At the constrained RPA (on r2SCAN's bands without spin) level, Ra3RuO6 (space group C2/m) shows a Hund's exchange J_H of the frontier d bands from constrained RPA of 0.19 eV, an ion-to-ion electron-transfer cost over the orbitals' spread due to hopping of 3.16, a U_cRPA/W for the frontier d states of 2.98 and a U_cRPA (frontier d bands) of 2.5 eV.